Simulation summary

| compound | space group | case | theory | remark | result | experiment |
|---|---|---|---|---|---|---|
| tetragonal Li<sub>6</sub>BiSb | #123 | - | PBEsol | - | orientation-averaged phonon thermal conductivity at room temperature 2.106 W/m-K; lattice thermal conductivity perpendicular to the c axis at room temperature 2.079 W/m-K; lattice contribution to the c-axis thermal conductivity at room temperature 2.159 W/m-K; average lattice thermal conductivity of the isotopically pure crystal at room temperature 2.119 W/m-K | - |
| orthorhombic BeHg<sub>2</sub>Te<sub>3</sub> | #36 | - | r²SCAN | doubtful | orientation-averaged phonon thermal conductivity at room temperature 0.966 W/m-K; average lattice thermal conductivity of the isotopically pure crystal at room temperature 0.968 W/m-K | - |
| post-perovskite CaSnO<sub>3</sub> | - | - | PET-OMat-S (machine-learned potential) | - | orientation-averaged phonon thermal conductivity at room temperature 9.606 W/m-K; average lattice thermal conductivity of the isotopically pure crystal at room temperature 9.752 W/m-K | CaSnO3 (Pnma): thermal conductivity = 0.03 W/(cm K), or 3 W/(m K) (ceramic, 337.4 K, sample density 5.08 g/cm3, water absorption 0.57%, longitudinal heat flow) |
| trigonal ordered Sc<sub>0.5</sub>In<sub>0.5</sub>N | #156 | at 12 GPa | PET-OMat-S (machine-learned potential) | - | orientation-averaged phonon thermal conductivity at room temperature 38.75 W/m-K; lattice thermal conductivity perpendicular to the c axis at room temperature 32.91 W/m-K; lattice contribution to the c-axis thermal conductivity at room temperature 50.43 W/m-K; average lattice thermal conductivity of the isotopically pure crystal at room temperature 38.84 W/m-K | - |
| SrAl2Ge2O8 | P-3 | - | PBEsol | doubtful: two programs disagree under PBEsol | orientation-averaged phonon thermal conductivity at room temperature 3.107 W/m-K; lattice thermal conductivity perpendicular to the c axis at room temperature 3.317 W/m-K; lattice contribution to the c-axis thermal conductivity at room temperature 2.685 W/m-K; average lattice thermal conductivity of the isotopically pure crystal at room temperature 3.118 W/m-K | - |
| rhombohedral ordered Mg<sub>0.6</sub>Zn<sub>0.4</sub>O | #166 | -1.6% equibiaxial strain in (0001) | r²SCAN | - | orientation-averaged phonon thermal conductivity at room temperature 13.14 W/m-K; lattice thermal conductivity perpendicular to the c axis at room temperature 15.45 W/m-K; lattice contribution to the c-axis thermal conductivity at room temperature 8.530 W/m-K; average lattice thermal conductivity of the isotopically pure crystal at room temperature 13.64 W/m-K | - |
| rhombohedral ordered Cd<sub>0.5</sub>Zn<sub>0.5</sub>S | #160 | - | PET-OMat-S (machine-learned potential) | - | orientation-averaged phonon thermal conductivity at room temperature 7.247 W/m-K; lattice thermal conductivity perpendicular to the c axis at room temperature 7.910 W/m-K; lattice contribution to the c-axis thermal conductivity at room temperature 5.922 W/m-K; average lattice thermal conductivity of the isotopically pure crystal at room temperature 7.478 W/m-K | - |
| orthorhombic ordered Ga<sub>0.4</sub>Al<sub>0.6</sub>N | #44 | at 10 GPa | PET-OMat-S (machine-learned potential) | - | orientation-averaged phonon thermal conductivity at room temperature 114.7 W/m-K; average lattice thermal conductivity of the isotopically pure crystal at room temperature 122.2 W/m-K | - |
| cubic Ca<sub>6</sub>SnO<sub>8</sub> | #225 | at 4.5 GPa | PET-OMat-S+D3(BJ) (machine-learned potential) | - | orientation-averaged phonon thermal conductivity at room temperature 11.00 W/m-K; average lattice thermal conductivity of the isotopically pure crystal at room temperature 11.20 W/m-K | - |
| rhombohedral B<sub>2</sub>PSb | #160 | under uniaxial strain of +1% in the [0001] direction | PET-OMat-S+D3(BJ) (machine-learned potential) | - | orientation-averaged phonon thermal conductivity at room temperature 106.0 W/m-K; lattice thermal conductivity perpendicular to the c axis at room temperature 137.6 W/m-K; average lattice thermal conductivity of the isotopically pure crystal at room temperature 123.5 W/m-K | - |
| tetragonal Si<sub>7</sub>C | #121 | at 7.5 GPa | PET-OMat-S (machine-learned potential) | - | orientation-averaged phonon thermal conductivity at room temperature 83.05 W/m-K; lattice thermal conductivity perpendicular to the c axis at room temperature 88.53 W/m-K; lattice contribution to the c-axis thermal conductivity at room temperature 72.09 W/m-K; average lattice thermal conductivity of the isotopically pure crystal at room temperature 87.02 W/m-K | - |
| wurtzite CdSe | #186 | +0.8% equibiaxial strain in (11-20) | PET-OMAD-S (machine-learned potential) | - | orientation-averaged phonon thermal conductivity at room temperature 8.310 W/m-K; lattice thermal conductivity perpendicular to the c axis at room temperature 7.840 W/m-K; lattice contribution to the c-axis thermal conductivity at room temperature 9.251 W/m-K; average lattice thermal conductivity of the isotopically pure crystal at room temperature 8.529 W/m-K | unstrained CdSe (P63mc): thermal conductivity = 9 W/(m K) (300 K, approximate); unstrained CdSe (hexagonal, point group 6mm, P63mc): thermal conductivity = 6.2 W/(m K) (single crystal, in the basal plane, 293 K), thermal conductivity = 6.9 W/(m K) (single crystal, along c, 293 K) |